{"compound": "BaAu2Sn2(100) surface", "space_group": "No. 129", "system": "BaAu2Sn2 termination above BaAu2Sn2", "method": "DFT-r2SCAN", "tensile surface stress averaged over directions [N/m]": 1.5}
{"compound": "TmRhSn(10-10) surface", "space_group": "No. 189", "system": "Tm termination above Rh", "method": "DFT-r2SCAN", "tensile surface stress averaged over directions [N/m]": 1.7}
{"compound": "LaPt2B2C(112) surface", "space_group": "No. 139", "system": "B termination above LaPt2C", "method": "DFT-r2SCAN", "tensile surface stress averaged over directions [N/m]": 2.4}
{"compound": "Ir3Si4(011) surface", "space_group": "No. 62", "system": "Si termination above Si", "method": "DFT-r2SCAN", "tensile surface stress averaged over directions [N/m]": 0.5}
{"compound": "Ba2ZnSbP(100) surface", "space_group": "No. 11", "system": "P termination above Ba", "method": "r²SCAN+rVV10", "tensile surface stress averaged over directions [N/m]": 0.8}
{"compound": "HfSn(110) surface", "space_group": "No. 198", "system": "Sn termination above HfSn", "method": "DFT-r2SCAN", "tensile surface stress averaged over directions [N/m]": 0.7}
{"compound": "BaCuScSeS2(130) surface", "space_group": "No. 63", "system": "Cu termination above Ba", "method": "DFT-r2SCAN", "tensile surface stress averaged over directions [N/m]": 0.9}
{"compound": "Fe2Al(01-11) surface", "space_group": "No. 164", "system": "Fe termination above Al", "method": "DFT-r2SCAN", "tensile surface stress averaged over directions [N/m]": 1.9}